First-principles data

* (11-20)-oriented α-germanium monotelluride surface in R3m, No. 160, 16.9 Å film: HSE06@PBE ionization potential 4.97 eV
* lutetium trifluoride (LuF3) in P-3m1, No. 164, (11-20) facet, 5.8 Å film: HSE06 ionization potential 9.87 eV